| formula | space group | method | heat of formation [eV atom⁻¹] |
|---|---|---|---|
| CaGd3Y4N8 | I4/mmm | r2SCAN | -1.72 |
| V₃GaO₉ | C2/c | r2SCAN | -2.40 |
| Fe14Sn9Sb | Amm2 | r2SCAN | 0.18 |
| calcite-type GaBO3 | R-3c | r2SCAN0 | -2.41 |
| Hf₃Ca₂Ge₄ | Pnma | r2SCAN | -0.70 |
| AlBe₂CuS₄ | I-4 | r2SCAN | -1.08 |
| Hf₄Ge₅Se₅ | I4/mmm | r2SCAN+rVV10 | -0.91 |
| Zr8RuRh3Cu4Sn8 | P-4 | r2SCAN | -0.65 |
| Co12Al11P | C2/m | r2SCAN | -0.52 |
| Nb₂YC₃ | C2/m | r2SCAN | -0.57 |
| Ni₃Ce₃Sb₄ | I-43d | r2SCAN+rVV10 | -0.95 |
| Ga₅AgSe₈ | P1 | r2SCAN+rVV10 | -0.63 |